| Crystal | Space group | Case | Theory | net spin magnetization summed over all C sites [electrons] | net spin magnetization summed over all O sites [electrons] | net spin magnetization summed over all Si sites [electrons] |
|---|---|---|---|---|---|---|
| 4H-carborundum | - | O interstitial, 4H, q = +1, S = 1/2, approx. Cs point group | r2SCAN on HSE06 geometries | 0.88 | 0.05 | 0.07 |
| alpha-quartz SiO2 | P3221 | C on Si's site next to interstitial O, charge +1, spin 1/2, about C1 symmetry | HSE06 | 0.00 | 1.00 | 0.00 |